Calculated properties

formula & symmetry & case & method & electron affinity (EA) [eV] \\
\hline
orthorhombic RbCu$_2$I$_3$ & Pnma & (100) face, film thickness 13.9 Å & HSE & 1.88 \\
rhombohedral Ca$_2$HgI$_4$ & R$\bar{3}$m & nanosheet, thickness 1 layer & SCAN+rVV10 & 2.73 \\
LaBiO$_4$ & - & (001)-oriented film, about 10 Å thick, orientation given in the ordered crystal's axes, with selenium in place of the outermost oxygen & GGA-PBEsol & 5.51 \\
K2CdGeO4 & I-4 & (100) surface, 5.9 Å film & GGA-PBEsol & 2.12 \\
monoclinic BiAs$_3$S$_6$ & P2$_1$/m & nanosheet, thickness 1 layer & N12 & 4.21 \\
tetragonal ordered PbS$_{0.6}$Se$_{0.4}$ & I4/mmm & (110) face, film thickness 12.0 Å & GGA-PBEsol & 3.42 \\
monoclinic Ba$_2$SrIn$_2$As$_4$ & C2/m & (010) face, film thickness 8.7 Å & BEEF-vdW & 3.31 \\
monoclinic gallium diiodide (GaI$_2$) & C2 & (100) face, film thickness 8.2 Å & HSE12s & 3.42 \\